[SevenNet-0 (machine-learned potential)] orthorhombic BaSeBr (Immm): volume = 37.5 Å³ per atom
[r2SCAN] Mg5S2SeTe2 (Cm): density = 3.154 g/cm³, mean distance to the nearest neighbour = 2.538 Å, lattice constant a = 14.21 Å, lattice constant b = 4.272 Å, lattice constant c = 10.44 Å, β of the conventional cell = 120.3 °
[HSE06+D3(BJ)] trigonal HfSn2S6 (P-3m1): calculated smallest direct gap = 2.444 eV
[EV93] monoclinic RbNaIn2Br4 (P2/m): mean electronic relative permittivity = 3.506, long-wavelength refractive index (mean over directions) = 1.872
[HSE06] tetragonal ZnPb2HgS4 (P-42m), same cell size and shape as ZnCd2HgS4: mean distance to the nearest neighbour = 2.380 Å, mean distance from the Pb site to its 4 nearest neighbours = 2.680 Å
[HSE06] Be2Cd3STe4 (Imm2), at 8 GPa: calculated smallest direct gap = 2.092 eV
[r2SCAN] CaLaNiCu (Amm2), -3% uniaxial strain along [001]: calculated band gap = 0.00 eV
[r2SCAN] monoclinic Ba2N2H (C2/c), +2% biaxial strain parallel to (001), zero out-of-plane strain: lowest optical phonon at the zone centre (negative if imaginary) = 52.33 cm⁻¹